DD-RSH-CAM predicts that substitutional Pd on the Ge site (PdGe) in zinc-blende Ge0.5Si0.5 (space group F-43m, no. 216) (remark: less sure for a partly filled d or f shell) has a transition level above valence band (0/-1) of 0.65 eV and a transition level below conduction band (0/-1) of 0.35 eV.
DD-RSH-CAM gives interstitial Co in anatase TiO2 (space group I41/amd) (remark: a lower state may be missing; less sure for a partly filled d or f shell; this method missed its lab check) a transition level above valence band (+4/+3) of 1.16 eV, a transition level below conduction band (+4/+3) of 3.50 eV, a transition level above valence band (+3/+2) of 2.36 eV, a transition level below conduction band (+3/+2) of 2.30 eV, a transition level above valence band (+2/+1) of 4.31 eV and a transition level below conduction band (+2/+1) of 0.35 eV.
r2SCAN with HSE06 band edges gives substitutional Cu on the Ge site (CuGe) in ordered Ge0.25Si0.75 (space group P-4m2, no. 115) (alloy with an ordered atomic arrangement) (remark: less sure for a partly filled d or f shell; a charge may not be stable; this method missed its lab check) a transition level above valence band (-1/-2) of 0.90 eV and a transition level below conduction band (-1/-2) of 0.02 eV.
r2SCAN+rVV10 gives isolated hafnium adatom on an unsupported 2H-MoTe2 monolayer (remark: the same atoms are lower as another defect; such values missed their lab check) a transition level above valence band (+1/0) of 0.73 eV, a transition level below conduction band (+1/0) of 0.45 eV, a transition level relative to the vacuum level (+1/0) of -4.35 eV, a transition level above valence band (0/-1) of 1.35 eV, a transition level below conduction band (0/-1) of -0.18 eV and a transition level relative to the vacuum level (0/-1) of -3.72 eV.